Calculated properties

## tetragonal Mg-Ni-Al compound MgNi2Al (P4/mmm), +1.5% uniaxial strain along [110]
r2SCAN meta-GGA results
min. optical phonon freq. at Γ (imag. as negative): 170.8 cm-1

## Ni2Te (P63/mmc)
DFT (PBEsol) results
cell volume per atom: 15.1 Å³ per atom

## TlSbF6 (R-3m), +3% shear strain between [1-100] and [11-20]
DFT (PBEsol) results
strain-induced change in total energy: 0.283 meV per atom
shear stress τ: 0.185 GPa

## tetragonal Hf-V-Ru compound Hf2VRu (P4/mmm)
HSE06 hybrid DFT results
remark: not the ground state
calculated band gap Eg: 0.00 eV

## tetragonal Hf-Rh-Ni compound HfRh2Ni (P4/mmm)
PBEsol+SOC results
density of states N(E) averaged over approximately EF ± 0.2 eV: 1.041 states/eV per atom

## Cd2Sn2AsSb3 (C2), +3% uniaxial strain along [100]
r2SCAN meta-GGA results
unit cell dimension a: 14.64 angstrom
b-axis length: 6.388 angstrom
c-axis length: 6.433 angstrom
volumetric mass density: 5.579 g/cm^3
mean nearest-neighbor separation: 2.732 angstrom
minimum distance from Sn to its nearest neighbors: 2.675 angstrom

## tetragonal magnesium palladium arsenide MgPd5As (P4/mmm)
PBEsol+SOC results
density of states N(E) averaged over approximately EF ± 0.2 eV: 0.388 states/eV per atom

## tetragonal palladium tetrafluoride (PdF4) (I41md)
HSE06 hybrid DFT results
calculated band gap Eg: 2.94 eV

## NbRh2Zn (Immm)
DFT (PBEsol) results
cell volume per atom: 14.4 Å³ per atom

## orthorhombic vanadium tungsten molybdenum silicide V2WMoSi4 (Pmm2)
DFT-LDA results
density of states N(E) averaged over approximately EF ± 0.2 eV: 0.666 states/eV per atom

## orthorhombic Y-Sc-Ag compound Y3ScAg6 (Amm2)
AM05 results
calculated band gap Eg: 0.00 eV

## monoclinic yttrium hafnium zirconium nitride Y4HfZrN6 (C2/m)
HSE06 hybrid DFT results
cell volume per atom: 13.4 Å³ per atom

## tetragonal Ag2CdGeS4 (I-4), +2.25% biaxial strain in the (001) plane
DFT-LDA results
cell volume per atom: 21.9 Å³ per atom

## Li4AgCl5 (R-3m)
PBEsol+D3 results
average electron effective mass: 0.70 mₑ

## tetragonal copper zinc chloride Cu2ZnCl4 (P-42m)
MS-B86bl results
orientationally averaged effective hole mass (harmonic average): 2.348 mₑ

## tetragonal Hf-Ti-Nb-Cu compound HfTiNbCu (P4mm)
SevenNet-l3i5 (machine-learned potential) results
remark: doubtful: it relaxed to a cell whose proportions differ from the given one's by over 8%; without LO-TO splitting
top zone-centre optical mode: 215 cm-1

## IrRuSi2 (Pmn21)
DFT (PBEsol) results
density of states N(E) averaged over approximately EF ± 0.2 eV: 0.310 states/eV per atom
Voigt–Reuss–Hill shear modulus: 129.6 GPa
E_Hill: 331.4 GPa
ν_VRH: 0.279
longitudinal wave speed cL in a polycrystal: 6.260 km/s
transverse sound velocity vt of the polycrystalline aggregate: 3.467 km/s

## cubic Sb3Sc4Se (Pm-3m)
BEEF-vdW results
cell volume per atom: 24.7 Å³ per atom

## cubic barium phosphide Ba2P (Fm-3m)
HSEsol results
calculated band gap Eg: 0.00 eV

## Ba3CuAg2O6 (C2/m)
DFT (PBEsol) results
cell volume per atom: 15.8 Å³ per atom

## monoclinic CdHg2SSeTe (P21)
r2SCAN meta-GGA results
cell volume per atom: 29.9 Å³ per atom

## tetragonal strontium titanium niobium oxide Sr2TiNbO6 (I4/m), +2% uniaxial strain along [110]
HSEsol results
density of states N(E) averaged over approximately EF ± 0.2 eV: 0.190 states/eV per atom

## tetragonal C2GeSi (P-4m2), at 2.5 GPa
r2SCAN meta-GGA results
ΔV/V: -1.160 %

## Ra3SrSe4 (Cmmm)
PET-MAD-S 1.6 (machine-learned potential) results
min. optical phonon freq. at Γ (imag. as negative): 49.42 cm-1